DFT results

Calculations on F on O's site next to a vacancy of O in cubic Y2O3 in Ia-3 (charge 0, spin 1/2, about C1 symmetry, nucleus: Y with 5 O at 2.27 to 2.32 Å, 4.05 Å from the atom with the most spin) with DD-PBE0 on HSE06 geometries (remark: hardly checked against measurements for such a metal; the orbital term is left out, and may be large; the isotropic part lacks core polarization) yield a ⁸⁹Y Fermi contact coupling a_iso of -42.4 MHz and a ⁸⁹Y dipolar hyperfine coupling constant T (A∥ = A_iso + 2T) of -2.44 MHz.